Calculated properties

Crystal  Space group  Theory  Remark  Result
BaAg₂CuV₂O₈  P1̄  r²SCAN  -  max. atomic moment 0.68 μ_B; magnetic polarization J 0.00 T; ferromagnetic stabilization energy relative to the lowest competing magnetic order -1 meV per magnetic atom
Ta₂NbS₆  C2/m  r²SCAN+D4  the magnetic order is undecided  max. atomic moment 0.19 μ_B; magnetic polarization J 0.00 T; abs((N_↑ − N_↓)/(N_↑ + N_↓)) at EF 0.00 %; ferromagnetic stabilization energy relative to the lowest competing magnetic order -1 meV per magnetic atom
Pb2Mn3O8  C2/m  r²SCAN+rVV10  -  max. atomic moment 2.47 μ_B; magnetic polarization J 0.00 T; ferromagnetic stabilization energy relative to the lowest competing magnetic order -5 meV per magnetic atom
paramontroseite vanadium(IV) oxide  -  r²SCAN  -  max. atomic moment 0.85 μ_B; magnetic polarization J 0.37 T; abs((N_↑ − N_↓)/(N_↑ + N_↓)) at EF 100 %; ferromagnetic stabilization energy relative to the lowest competing magnetic order 14 meV per magnetic atom
Zr₂CoCuSn₂  P3m1  r²SCAN+rVV10  -  max. atomic moment 0.70 μ_B; magnetic polarization J 0.00 T; abs((N_↑ − N_↓)/(N_↑ + N_↓)) at EF 0.00 %; ferromagnetic stabilization energy relative to the lowest competing magnetic order -5 meV per magnetic atom
LaFe₂Al₂B  P4/mmm  r²SCAN  -  max. atomic moment 1.91 μ_B; magnetic polarization J 0.00 T; abs((N_↑ − N_↓)/(N_↑ + N_↓)) at EF 0.00 %; ferromagnetic stabilization energy relative to the lowest competing magnetic order -41 meV per magnetic atom
manganese(III) oxychloride  P2₁/m  r²SCAN+rVV10  -  max. atomic moment 3.25 μ_B
Y₄ZnSi₃  Pmm2  r²SCAN  the magnetic order is undecided  max. atomic moment 0.10 μ_B; magnetic polarization J 0.01 T; abs((N_↑ − N_↓)/(N_↑ + N_↓)) at EF 10 %; ferromagnetic stabilization energy relative to the lowest competing magnetic order 0.0 meV per magnetic atom
NdMn₃V₄O₁₂  Im3̄  r²SCAN  4f moments left out  max. atomic moment 3.60 μ_B; magnetic polarization J 1.13 T; abs((N_↑ − N_↓)/(N_↑ + N_↓)) at EF 100 %; ferromagnetic stabilization energy relative to the lowest competing magnetic order 13 meV per magnetic atom
low-temperature clinopyroxene LiVSi₂O₆  -  r²SCAN+U  -  max. atomic moment 1.50 μ_B; magnetic polarization J 0.00 T; ferromagnetic stabilization energy relative to the lowest competing magnetic order -16 meV per magnetic atom
Y11TcF36  P1  r²SCAN  the magnetic order is undecided  max. atomic moment 2.49 μ_B; magnetic polarization J 0.08 T; ferromagnetic stabilization energy relative to the lowest competing magnetic order 0.0 meV per magnetic atom
TiTa4Nb4  I4/mmm  r²SCAN+rVV10  -  max. atomic moment 0.56 μ_B; magnetic polarization J 0.00 T; abs((N_↑ − N_↓)/(N_↑ + N_↓)) at EF 0.00 %; ferromagnetic stabilization energy relative to the lowest competing magnetic order -10 meV per magnetic atom
Nd2Co2Ga  Immm  r²SCAN  4f moments left out  max. atomic moment 1.55 μ_B; magnetic polarization J 0.28 T; abs((N_↑ − N_↓)/(N_↑ + N_↓)) at EF 8 %; ferromagnetic stabilization energy relative to the lowest competing magnetic order 28 meV per magnetic atom
AlRu₂O₆  P4₂/mnm  r²SCAN  -  max. atomic moment 1.22 μ_B; magnetic polarization J 0.00 T; abs((N_↑ − N_↓)/(N_↑ + N_↓)) at EF 0.00 %; ferromagnetic stabilization energy relative to the lowest competing magnetic order -163 meV per magnetic atom
Ba₂₄NiSn₇O₄₀  I4̄  r²SCAN  the magnetic order is undecided  max. atomic moment 1.90 μ_B; magnetic polarization J 0.03 T; abs((N_↑ − N_↓)/(N_↑ + N_↓)) at EF 90 %; ferromagnetic stabilization energy relative to the lowest competing magnetic order 0.0 meV per magnetic atom
Ce₂Cu₂Zn  C2/m  r²SCAN  the magnetic order is undecided  max. atomic moment 0.98 μ_B; magnetic polarization J 0.25 T; abs((N_↑ − N_↓)/(N_↑ + N_↓)) at EF 42 %; ferromagnetic stabilization energy relative to the lowest competing magnetic order 4 meV per magnetic atom
NbMoO₄  Cmmm  r²SCAN  -  max. atomic moment 1.44 μ_B; magnetic polarization J 0.00 T; abs((N_↑ − N_↓)/(N_↑ + N_↓)) at EF 0.00 %; ferromagnetic stabilization energy relative to the lowest competing magnetic order -85 meV per magnetic atom
TiCuAl  Amm2  r²SCAN  -  max. atomic moment 1.06 μ_B; magnetic polarization J 0.35 T; abs((N_↑ − N_↓)/(N_↑ + N_↓)) at EF 16 %; ferromagnetic stabilization energy relative to the lowest competing magnetic order 20 meV per magnetic atom
Li₂CrO₃  C2/c  r²SCAN+U  -  max. atomic moment 1.57 μ_B; magnetic polarization J 0.00 T; ferromagnetic stabilization energy relative to the lowest competing magnetic order -2 meV per magnetic atom
Cu6ScO8  Fm-3m  r²SCAN  -  max. atomic moment 0.54 μ_B; magnetic polarization J 0.06 T; abs((N_↑ − N_↓)/(N_↑ + N_↓)) at EF 3 %; ferromagnetic stabilization energy relative to the lowest competing magnetic order -53 meV per magnetic atom
RbNpO₃  Pm3̄m  r²SCAN+rVV10  -  max. atomic moment 1.83 μ_B; magnetic polarization J 0.00 T
YZrSn  I4/mmm  r²SCAN  -  max. atomic moment 0.67 μ_B; magnetic polarization J 0.22 T; abs((N_↑ − N_↓)/(N_↑ + N_↓)) at EF 12 %; ferromagnetic stabilization energy relative to the lowest competing magnetic order 34 meV per magnetic atom
Mn₁₇Fe₁₂  I4̄3m  r²SCAN  -  max. atomic moment 3.74 μ_B; magnetic polarization J 0.18 T; abs((N_↑ − N_↓)/(N_↑ + N_↓)) at EF 5 %
Co₂Ir  Cm  r²SCAN+rVV10  -  max. atomic moment 2.07 μ_B; magnetic polarization J 1.39 T; abs((N_↑ − N_↓)/(N_↑ + N_↓)) at EF 43 %; ferromagnetic stabilization energy relative to the lowest competing magnetic order 70 meV per magnetic atom